At the DFT-HSE06 level, an O vacancy with added NH near the interface of amorphous Al2O3 on amorphous InGaZnO4 (5.1 Å into the a-Al2O3 from interface 1) (remark: one site in one model; a metastable level; the glass itself may hold the carrier; the passivant doesn't stay bonded at the defect; this method missed its lab check) shows a (+2/+1) charge transition level above the a-InGaZnO4 VBM of 1.66 eV and a (+1/0) charge transition level above the a-InGaZnO4 VBM of 0.56 eV.
At the HISS level, an O vacancy with added NH near the interface of amorphous SiO2 on amorphous InGaZnO4 (1.2 Å into the a-InGaZnO4 from interface 2) (remark: one site in one model; a metastable level in HSE06; the glass itself may hold the carrier; the same calculation in HSE06 missed its lab check) shows a (+1/0) charge transition level above the a-InGaZnO4 VBM of 0.90 eV.